Sn4Cu (Ccce, No. 68), under uniaxial strain of +2% in the [010] direction | PET-MAD-S 1.6 (machine-learned potential) (remark: doubtful) | lowest optical phonon frequency at Γ (imaginary shown as negative) 32.25 cm^-1
Li2AlGaI8 (C2), -1.5% uniaxial strain along [001] | r²SCAN | lowest optical phonon frequency at Γ (imaginary shown as negative) 23.96 cm^-1 | average electronic part of the relative permittivity 3.362 | directionally averaged long-wavelength refractive index 1.834
Sc3B4 (Immm, No. 71) | PET-OMAD-S (machine-learned potential) | lowest optical phonon frequency at Γ (imaginary shown as negative) 183.3 cm^-1
Pt3Au2Cu (P-3m1) | EAM (force field) | lowest optical phonon frequency at Γ (imaginary shown as negative) 30.45 cm^-1
Mo8Ta (I4/mmm, No. 139) | EAM (force field) | lowest optical phonon frequency at Γ (imaginary shown as negative) 112.6 cm^-1
SrO2 (Cmcm), +1.5% uniaxial strain along [001] | GGA-PBEsol | lowest optical phonon frequency at Γ (imaginary shown as negative) 102.1 cm^-1 | average electronic part of the relative permittivity 2.865 | directionally averaged long-wavelength refractive index 1.692
Lu2OSeF2 (R-3m, No. 166), +2% (11-20) biaxial strain | r²SCAN | lowest optical phonon frequency at Γ (imaginary shown as negative) 47.38 cm^-1 | average electronic part of the relative permittivity 4.622 | directionally averaged long-wavelength refractive index 2.150
Ti5VNiPd (Pmm2) | PET-OMat-S (machine-learned potential) | lowest optical phonon frequency at Γ (imaginary shown as negative) 135.7 cm^-1